First-principles data

crystal & space group & theory & modulus of rigidity [GPa] & Young's modulus (Y) [GPa] \\
\hline
SrGd2ThAs4 & P2/c & r2SCAN+rVV10 & 49 & 121 \\
K11Bi5O12 & P1 & r2SCAN+rVV10 & 18 & 45 \\
Hf3ZrC4 & Pm-3m & r2SCAN & 189 & 449 \\
GdFeNi2 & R-3m & r2SCAN & 63 & 162 \\
Ac3Pd4 & R-3 & r2SCAN & 17 & 47 \\
Ta6Si5 & Ibam & r2SCAN & 118 & 300 \\
PaMnC2 & P4/nmm & r2SCAN & 129 & 327 \\
MnCu3 & Pm-3m & r2SCAN & 53 & 142 \\
Ni5SbAs & P4/mmm & r2SCAN & 42 & 118 \\
Li4Ta4Co4NiGe5 & I-4 & r2SCAN & 95 & 237 \\
LaSmTa2O8 & C2 & r2SCAN & 66 & 171 \\
CoRu2B & Pnma & r2SCAN & 100 & 267 \\
LiCaGa2 & Cmcm & r2SCAN+rVV10 & 34 & 80 \\
MgTaVCoIr2Sb3 & Cm & r2SCAN & 71 & 185 \\
Ti4Si2N7 & P-3m1 & r2SCAN & 101 & 240 \\
HgAu2O4 & I4_1/a & r2SCAN+rVV10 & 39 & 107 \\